Simulation summary

Zn5CuY2 (space group Cmcm)
functional: DFT-r2SCAN
N_4d(EF) of Y in states/(eV·Y atom): 1.04
N_3d(EF) of Cu in states/(eV·Cu atom): 0.097
N_3d(EF) of Zn in states/(eV·Zn atom): 0.010

AlFeO4 (space group I4_1md)
functional: r2SCAN+U
N_3d(EF) of Fe in states/(eV·Fe atom): 0.17
N_3p(EF) of Al in states/(eV·Al atom): 0.004
N_2p(EF) of O in states/(eV·O atom): 0.17

Bi4AuPd5 (space group I4)
functional: DFT-r2SCAN
N_4d(EF) of Pd in states/(eV·Pd atom): 0.24
N_5d(EF) of Au in states/(eV·Au atom): 0.10
N_6s(EF) of Bi in states/(eV·Bi atom): 0.041
N_6p(EF) of Bi in states/(eV·Bi atom): 0.52

Y5IrAg4 (space group P4/mmm)
functional: DFT-r2SCAN
N_4d(EF) of Y in states/(eV·Y atom): 0.78
N_5d(EF) of Ir in states/(eV·Ir atom): 0.57
N_4d(EF) of Ag in states/(eV·Ag atom): 0.065

ZrTeS (space group P3m1)
functional: r2SCAN+rVV10
N_4d(EF) of Zr in states/(eV·Zr atom): 0.090
N_5s(EF) of Te in states/(eV·Te atom): 0.001
N_5p(EF) of Te in states/(eV·Te atom): 0.012
N_3p(EF) of S in states/(eV·S atom): 0.023

GaPtYb (space group Pnma)
functional: DFT-r2SCAN
N_5d(EF) of Yb in states/(eV·Yb atom): 0.49
N_4f(EF) of Yb in states/(eV·Yb atom): 1.28
N_5d(EF) of Pt in states/(eV·Pt atom): 0.25
N_4s(EF) of Ga in states/(eV·Ga atom): 0.046
N_4p(EF) of Ga in states/(eV·Ga atom): 0.65

Cu2Pd5Te (space group I4/mmm)
functional: DFT-r2SCAN
N_4d(EF) of Pd in states/(eV·Pd atom): 0.36
N_3d(EF) of Cu in states/(eV·Cu atom): 0.10
N_5s(EF) of Te in states/(eV·Te atom): 0.070
N_5p(EF) of Te in states/(eV·Te atom): 0.25

Sc2GeP (space group R-3m)
functional: DFT-r2SCAN
N_3d(EF) of Sc in states/(eV·Sc atom): 0.38
N_4s(EF) of Ge in states/(eV·Ge atom): 0.005
N_4p(EF) of Ge in states/(eV·Ge atom): 0.53
N_3p(EF) of P in states/(eV·P atom): 0.047

In2Au5Cu (space group Pbam)
functional: DFT-r2SCAN
N_3d(EF) of Cu in states/(eV·Cu atom): 0.10
N_5d(EF) of Au in states/(eV·Au atom): 0.081
N_5s(EF) of In in states/(eV·In atom): 0.11
N_5p(EF) of In in states/(eV·In atom): 0.37

Y8PSe3S4 (space group R-3m)
functional: DFT-r2SCAN
N_4d(EF) of Y in states/(eV·Y atom): 0.71
N_3p(EF) of P in states/(eV·P atom): 0.074
N_4p(EF) of Se in states/(eV·Se atom): 0.089
N_3p(EF) of S in states/(eV·S atom): 0.061

Pd2FeTe2 (space group Ibam)
functional: DFT-r2SCAN
N_3d(EF) of Fe in states/(eV·Fe atom): 0.65
N_4d(EF) of Pd in states/(eV·Pd atom): 0.29
N_5s(EF) of Te in states/(eV·Te atom): 0.009
N_5p(EF) of Te in states/(eV·Te atom): 0.36

SnGaS3 (space group P2_1)
functional: r2SCAN+rVV10
N_4s(EF) of Ga in states/(eV·Ga atom): 0.004
N_4p(EF) of Ga in states/(eV·Ga atom): 0.026
N_5s(EF) of Sn in states/(eV·Sn atom): 0.31
N_5p(EF) of Sn in states/(eV·Sn atom): 0.051
N_3p(EF) of S in states/(eV·S atom): 0.18